Task: estimate the LDA result for the (100) surface of IrNiGe2 in Pmn21 (7.3 Å film).
Answer: calculated energy gap 0.00 eV

Q: What does PBEsol give for Y2Ru3Co in R-3m?
A: The lattice constant a is 5.198 Å and the unit cell dimension c is 12.72 Å.

Q: What does WC give for rhombohedral InAlO3 in R32?
A: The conduction-band effective mass is 0.26 m_0.

Task: estimate the optB88-vdW result for the (001) face of monoclinic TiGe2O6 in C2 (5.9 Å film).
Answer: E_vac − E_VBM 8.06 eV

Q: What does PBEsol give for the (001) face of B20 CoSi (4.4 Å film)?
A: The surface formation energy is 2.21 J m⁻².

Q: What does r2SCANh give for a P-for-O substitution (site 2 of 3) in monoclinic SnSi2O6 in C2 (1 in 24)?
A: The calculated largest eigenvalue gap in the neighborhood of the Fermi level is 2.748 eV, the calculated energy gap between occupied and unoccupied states is 2.748 eV, the M_tot per cell is 1 Bohr magnetons and the maximum spin magnetic moment on a single atom is 0.408 Bohr magnetons.

Q: What does r2SCAN give for the (110) face of zinc-blende AlP (9.7 Å film)?
A: The E_vac − E_VBM is 5.97 eV.

Task: estimate the PBEsol result for As substituting for S (site 1 of 3) in SnGeS3Se in P1 (1 in 18).
Answer: energy of substitution 1.38 eV

Task: estimate the PBE result for the (100) face of orthorhombic TiGeSi in Fdd2 (7.3 Å film).
Answer: near-Fermi-level density of states (DOS, window half-width ≈ 0.2 eV) 0.791 states/eV per atom

Task: estimate the SevenNet-l3i5 (machine-learned potential) result for B2 MgAu in Pm-3m.
Answer: G_VRH 9.03 GPa, Young's modulus E in the Hill approximation 26.18 GPa, stiffness matrix element C11 87.26 GPa, stiffness matrix element C12 83.54 GPa and stiffness matrix element C44 21.99 GPa

Q: What does rSCAN give for ilmenite-type TiCoO3?
A: The calculated energy gap is 0.91 eV.
As measured, TiCoO3 (R-3) has a band gap of 2.25 eV.

Q: What does PBEsol give for neutral C on the Ge site in tetragonal Sn2CGe in P-4m2 (32-atom cell, from the pure elements) (remark: doubtful: it includes the strain energy of another functional's geometry)?
A: The formation enthalpy is 1.52 eV.

Task: estimate the PBE result for the (100) surface of PtCuAl4 in I422 (9.1 Å film) (remark: doubtful: it includes the strain energy of another functional's geometry).
Answer: surface formation energy 1.33 J m⁻²

Task: estimate the LDA result for Ag2InGaTe4 in I-4.
Answer: calculated density 6.205 g/cc, mean nearest-neighbour distance 2.663 Å, lattice constant a 6.277 Å, unit cell dimension c 12.37 Å, mean In–neighbor distance (4 nearest neighbors) 2.783 Å and mean Ga–neighbor distance (4 nearest neighbors) 2.620 Å

Q: What does r2SCAN give for a neutral N monovacancy (next to 4 In and 2 Y) in orthorhombic Y3ScIn2N6 in Pmmm (24-atom cell)?
A: The calculated energy gap between occupied and unoccupied states is 0.000 eV.

Q: What does PBE give for neutral H in an interstitial position in tetragonal HfTiN2 in P4/mmm (32-atom cell)?
A: The near-Fermi-level density of states (DOS, window half-width ≈ 0.4 eV) is 0.402 states/eV per atom.